r2SCAN meta-GGA gives Co1 Si1 Ti2 in F4̄3m a highest spin magnetic moment among all atomic sites of 1.514 Bohr magnetons.
GW (G₀W₀@PBE) predicts that Na1 Nb1 S2 in P6₃/mmc has a computed band gap of 1.01 eV.
r2SCAN meta-GGA gives Ag4 Au3 In5 in Cm (ε_biax = -0.75% in the (010) plane) an a of 9.498 Å, a lattice constant b of 5.745 Å, a length of lattice vector c of 9.452 Å, a mass density of 10.95 g/cm³, an average nearest-neighbor distance ⟨dNN⟩ of 2.796 Å and a min. Au–1NN distance of 2.721 Å.
DFT (PBEsol) gives Mo1 O8 Ta1 V1 in Cm (ε_biax = -1.5% in the (100) plane) an effective mass of electrons of 1.18 m_e.
GFN1-xTB (tight binding) predicts that Si1 Sn1 in Pm3̄m has a Debye temperature (elastic) of 249.1 K.
DFT (PBEsol) predicts that Rh3 Si2 in P3̄m1 (ε_biax = -1% in the (0001) plane) has a volume per atom of 13.6 A^3/atom.
GFN1-xTB (tight binding) predicts that PbSi7 in Pm has a GH of 31.79 GPa, a Hill Young's modulus EH of 82.07 GPa, a Hill-averaged Poisson ratio of 0.291, a longitudinal wave speed cL in a polycrystal of 5.564 km/s, a vt (polycrystal) of 3.022 km/s and a Debye temperature (elastic) of 347.6 K.
DFT (PBEsol) predicts that I3 Li2 in R3̄c (P = 8 GPa) has a ΔV/V of -20.97 %.
DFT (PBE) gives C1 N3 Nb1 W3 in Cm (ε_biax = +1.5% in the (001) plane) a density of electronic states g(E) within roughly 0.2 eV on either side of the Fermi level of 0.377 states/eV per atom, a ΔE vs. the undeformed cell of 10.96 meV/atom and a direction-averaged in-plane stress σip (positive for tension) of 11.54 GPa.
rigid-ion Morse (force field) gives BaSrTi2O6 in Pmm2 (-0.5% biaxial strain in the (100) plane) (remark: doubtful) a ΔE vs. the undeformed cell of 0.461 meV/atom and a direction-averaged in-plane stress σip (positive for tension) of -1.207 GPa.
DFT (PBEsol) predicts that Al7 Ga1 N8 in P3m1 (cell parameters taken from InAl₇N₈) has an average nearest-neighbor distance ⟨dNN⟩ of 1.924 Å and a mean Ga-site bond distance (CN = 4) of 1.960 Å.
DFT (PBEsol) gives Ge3 Si1 in P6̄m2 a mass density of 4.608 g/cm³, an average nearest-neighbor distance ⟨dNN⟩ of 2.418 Å, an a of 3.965 Å, a length of lattice vector c of 13.02 Å and a mean Si-site bond distance (CN = 4) of 2.410 Å.
GW (G₀W₀@LDA) gives cubic perovskite PbTiO₃ a computed minimum direct band gap of 2.814 eV.
DFT (PBEsol) gives LaRu3Si2 in P6/mmm (+2.4% biaxial strain in the (0001) plane, other dimensions held) a computed band gap of 0.00 eV. In the lab, unstrained LaRu3Si2 (phase not stated) shows a band gap of 0 eV (a metal, no gap).
MACE-MPA-0 (machine-learned potential) gives Rh1 Y2 Zn1 in P4/mmm (ε_biax = -1.5% in the (001) plane) a wavenumber of the lowest-lying optical phonon at the Brillouin zone centre (negative if imaginary) of 83.35 cm-1.
PET-OMAD-S (machine-learned potential) predicts that As2 Ga2 In3 Sb3 in R3m (remark: without LO-TO splitting) has a highest-frequency Γ mode without LO–TO splitting of 238 cm-1.